First-principles data

Compound; Theory; Remark; Electron barrier from the lower sheet into the upper [eV]
monolayer HfS2 stacked on monolayer SiH; r2SCAN+rVV10 with HSE06 band edges; -; -2.252
monolayer MoS2 stacked on monolayer MoTe2; r2SCAN+rVV10 with HSE06 band edges; -; -0.390
monolayer WSSe stacked on monolayer Mo0.5W0.5S2; r2SCAN+rVV10 with HSE06 band edges; -; 0.646
monolayer HfS2 stacked on monolayer MoSTe; r2SCAN+rVV10 with HSE06 band edges; unreliable, as it has next to no gap; -1.152
monolayer Mo0.75W0.25S2 stacked on monolayer HfSSe; r2SCAN+rVV10 with HSE06 band edges; -; 0.689
Mo0.75W0.25S2 on PtSe2; r2SCAN+rVV10 with HSE06 band edges; -; 0.070
HfS3 on SnS2; r2SCAN+rVV10 with HSE06 band edges; -; 0.272
WSTe on MoTeS; r2SCAN+rVV10 with HSE06 band edges; unreliable, as it has next to no gap; 1.310
antimonene on Mo0.75W0.25Te2; r2SCAN+rVV10 with HSE06 band edges; -; 0.261
Mo0.25W0.75S2 on MoSi2N4; r2SCAN+rVV10 with HSE06 band edges; -; -0.337
monolayer WSi2N4 stacked on monolayer Mo0.25W0.75Se2; r2SCAN+rVV10 with HSE06 band edges; -; 0.614